DFT results

At the PBEsol level, ReCaH$_{9}$ in P6$_{3}$/mmc, hexagonal shows an E$_{form}$ of -0.28 eV atom⁻¹.
At the PBE+D3(BJ) level, Zr$_{2}$SSe$_{2}$Te in Cm, monoclinic shows an E$_{form}$ of -1.31 eV atom⁻¹.